Calculations on Cd7ZnSeTe7 (R3m) with r²SCAN yield a V/N of 33.6 Å3/atom.
With PBEsol, we obtain for Pb4ZnSeTe4 (I4/mmm) an extinction coefficient at 193 nm of 1.611.
Calculations on VTi$_{2}$HfO$_{8}$ (#21) with LDA yield a magnetic moment per atom of 0.08 μB per atom.
Calculations on Au$_{4}$Zr (#87) (biaxially strained by +2% in the (001) plane) with rev-vdW-DF2 yield a V/N of 18.2 Å3/atom.
With rev-vdW-DF2, we obtain for S (P21/c) (+2% biaxial strain in the (010) plane) (remark: doubtful) a hole effective mass (harmonic mean over directions) of 1.485 m₀.
Calculations on Cu4IrNiAl6 (P4mm) with r²SCAN yield a V/N of 12.8 Å3/atom.
Calculations on Sn$_{5}$Ge$_{3}$O$_{8}$ (#99) (biaxially strained by -1.2% in the (001) plane) with HSE06@PBE yield a computed E$_{gap}$ of 0.87 eV.
With PBEsol, we obtain for triclinic magnesium pyrovanadate an electron band mass of 5.80 m₀.